DFT results

1. Fe1 Ge9 La15 [P6$_3$mc, hexagonal]: r2SCAN La 5d projected DOS at the Fermi level (states/eV per La atom) 0.84, La 4f projected DOS at the Fermi level (states/eV per La atom) 0.065, Fe 3d projected DOS at the Fermi level (states/eV per Fe atom) 0.26, Ge 4s projected DOS at the Fermi level (states/eV per Ge atom) 0.010, Ge 4p projected DOS at the Fermi level (states/eV per Ge atom) 0.15
2. Na2 Sn1 Te4 U1 [P2/m, monoclinic]: r²SCAN+rVV10 volume magnetization μ$_{0M}$ 0.091 T
3. Ba1 La1 Pt1 [P$\bar{3}$m1, trigonal]: r²SCAN+rVV10 DOS(E$_F$) 0.88 per eV per atom
4. C1 Sb1 Y2 [P6$_3$/mmc, hexagonal]: r2SCAN atomic volume 22 Å³ per atom
5. Cu1 Ga1 Se4 Si1 [I$\bar{4}$, tetragonal]: r2SCAN slope of E$_g$ versus pressure 86.4 meV/GPa, calculated volume deformation potential of the band gap a$_V$ -3.88 eV, calculated change in the smallest direct energy gap per unit volumetric strain -3.88 eV, hydrostatic bulk modulus 44.9 GPa
6. ordered Cs$_{0.5}$Rb$_{0.5}$CaBi [P4mm, tetragonal]: r²SCAN+rVV10 effective mass of electrons 0.20 mₑ
7. hedyphane (Ca$_2$Pb$_3$(AsO$_4$)$_3$Cl): r²SCAN shifted to the HSE06 gap energy at which direct absorption first reaches 1 per micrometre 4.87 eV, calculated optical absorption onset relative to E$_g$ 0.15 eV, energy at which direct absorption first reaches 10 per micrometre 5.18 eV, α at 589 nm (direct transitions only) 0.00 per μm, ideal solar cell efficiency for a 0.5 μm thick absorber with direct absorption only 0.0 %
8. TaNiIr [P63/mmc]: r2SCAN Ta 5d projected DOS at the Fermi level (states/eV per Ta atom) 0.20, Ni 3d projected DOS at the Fermi level (states/eV per Ni atom) 0.10, Ir 5d projected DOS at the Fermi level (states/eV per Ir atom) 0.21
9. Cl6 K1 Li1 Zr1 [P$\bar{3}$1c, trigonal]: r²SCAN+rVV10 DOS effective mass m$_d$* of the conduction band 13 mₑ, effective density of states at the conduction band edge at room temperature 1.2e+21 cm^-3, E$_{CB2}$ − E$_{CB1}$ 0.00 eV, hole effective mass 17 mₑ, hole density-of-states effective mass 28 mₑ, effective valence band density of states (300 K) 3.7e+21 cm^-3
10. 1T-VSeS: r²SCAN+rVV10 worst-axis resistivity scaling figure of merit ρ$_0$ × λ 443 ×10⁻¹⁶ Ω m², current spin polarization -48 %
11. Pd9 Sc2 Sr1 [R$\bar{3}$m, rhombohedral]: r2SCAN Sr 4d projected DOS at the Fermi level (states/eV per Sr atom) 0.29, Sc 3d projected DOS at the Fermi level (states/eV per Sc atom) 0.50, Pd 4d projected DOS at the Fermi level (states/eV per Pd atom) 0.69
12. TiRh6Ge [P4/mmm]: r2SCAN ε$_2$ at 3 eV excluding the intraband (Drude) term 24, ε$_2$ at 5 eV excluding the intraband (Drude) term 7.3
13. Ba1 Ga1 La1 O4 [P2$_1$/m, monoclinic]: r2SCAN absolute value of eQV_zz/h at the lanthanum nucleus 65.1 MHz, highest ν$_{NQR}$(La) 12.4 MHz, principal component of the electric field gradient at the gallium site -3.48 ×10²¹ V/m², EFG asymmetry (Ga) 0.63, absolute value of eQV_zz/h at the gallium nucleus 14.4 MHz, highest ν$_{NQR}$(Ga) 7.65 MHz
14. In1 Ni2 Pt9 [P4/mmm, tetragonal]: r²SCAN with spin–orbit coupling MCA constant 0.49 MJ/m³, magneto-crystalline anisotropy energy E$_{MCA}$ 0.27 meV per magnetic atom
15. Sr3MgV2O9 [P-3m1]: r2SCAN bulk elastic modulus 151 GPa
16. FeOF [Pmmn]: r²SCAN+U+rVV10 shifted to the HSE06 gap zero-frequency electronic refractive index 2.00, electronic contribution to the dielectric constant 3.98, n(589 nm) 2.08, birefringence Δn at long wavelengths 0.358, 589 nm birefringence 0.446, V-number 15